Computed values

- aqueous-phase V–O bond scission by HF + H3O⁺ in the V2O5 model cluster VO(OH)2-OVO(OH)2, explicit solvation by 3 extra waters, 1 molar etchant in preassociated form, bond from metal to entering group formed first: ωB97M-V/SMD//B3LYP-D4 (remark: this method missed its lab check; includes the metal's uptake of water; the metal may hold too few waters; forms with a further bridge, which can be much lower, were left out) Gibbs free energy of the product complex relative to the separated reactants at 25 °C 19.4 kJ/mol
- sulfur on Al sites in the RuAl(110) / Si-terminated 3C-SiC(111) coincidence interface, solute on an Al site 1.4 Å from the interface, one per 1.64 nm², 13:20 cell match, 16.1° rotation, SiC strain 0.8% and -1.3%: r²SCAN (remark: not checked against measurements; an idealized interface, with no sites tried inside the SiC; the host has moments that may be an artifact) E_seg vs. substitutional solute in bulk RuAl (E_seg < 0: segregation favored) -1.07 eV
- reaction Al(CH3)2Cl* → Al(CH3)2* + Cl* on Al-terminated θ-CuAl2(001) precovered with 6.8 CH3 per nm², surface cell area 1.46 nm²: optB88-vdW//rev-vdW-DF2 (remark: the same calculation in rev-vdW-DF2 missed its lab check on clean surfaces' barriers; the surface itself rearranges; the layer rearranges into a higher form than its reference, and a lower one may exist; the saddle is mainly another motion than the bond's breaking; it binds differently on the clean surface) ΔE_TS relative to the clean surface (gas-phase reference for both) 1.36 eV
- amorphous InGaO_x (In/Ga = 1/1), O atom (bonded to 2 In and 1 Ga; 1.60 Å from the defect) at interstitial H (charge +1; as a hydroxyl; nearest metals Ga at 2.5 Å, Ga at 2.7 Å, In at 2.7 Å, In at 2.7 Å and Ga at 2.8 Å): LAK on r2SCAN geometries (remark: such values missed their lab check; a learned potential made the glass) ¹⁷O QCC (C_Q) 2.76 MHz